crystal	system	functional	remark	thermochemical threshold energy at 0 K [eV]
electron-induced heterolytic cleavage PdOCl → PdO⁺ + Cl⁻ in the gas phase	-	ωB97M-V//ωB97X-D3(BJ)	not checked against measurements	8.17
reaction SiHCl<sub>2</sub>(g) + e⁻ → SiHCl⁺(g) + Cl(g) + 2e⁻	-	ωB97M-V//ωB97X-D3(BJ)	not checked against measurements	12.38
dissociative electron attachment to gas-phase ScHCl<sub>2</sub> yielding H⁻ and ScCl<sub>2</sub>	-	B2GP-PLYP-D3(BJ)//ωB97X-D3(BJ)	not checked against measurements	2.54
the gas-phase ion-pair formation e⁻ + AlMe(NCO) → Al(NCO)⁺ + CH3⁻ + e⁻	-	ωB97M-V//ωB97X-D3(BJ)	not checked against measurements	10.53
gas-phase dissociative ionization e⁻ + MeSH → CH2SH + H⁺ + 2 e⁻	parent molecule: methanethiol	B2GP-PLYP-D3(BJ)//ωB97X-D3(BJ)	not checked against measurements	17.51
the gas-phase dissociative electron attachment e⁻ + Al(MeCp) → Al⁻ + MeCp	-	CCSD(T)//ωB97X-D3(BJ)	not checked against measurements	3.51
gas-phase dissociative ionization e⁻ + SiMe(SH) → Si(SH) + CH3⁺ + 2 e⁻	-	CCSD(T)//ωB97X-D3(BJ)	not checked against measurements	12.86
the gas-phase dissociative ionization e⁻ + CHF2O → HCOF + F⁺ + 2 e⁻	parent molecule: difluoromethoxy radical	B2GP-PLYP-D3(BJ)//ωB97X-D3(BJ)	not checked against measurements	18.38
the gas-phase dissociative ionization e⁻ + TiF4(AsH3) → TiF4 + AsH3⁺ + 2 e⁻	-	ωB97M-V//ωB97X-D3(BJ)	not checked against measurements	9.82
the gas-phase dissociative electron attachment e⁻ + NO2 → NO + O⁻	-	r2SCAN-D4//ωB97X-D3(BJ)	not checked against measurements	2.12
EI fragmentation GeH<sub>2</sub>(CF<sub>3</sub>) + e⁻ → [CF<sub>3</sub>]⁺ + GeH<sub>2</sub> + 2e⁻ (gas phase)	-	r2SCAN-D4//ωB97X-D3(BJ)	not checked against measurements	11.25
dissociative electron capture by gaseous InH<sub>2</sub>F to give InH<sub>2</sub>⁻ and atomic fluorine	-	B2GP-PLYP-D3(BJ)//ωB97X-D3(BJ)	not checked against measurements	3.75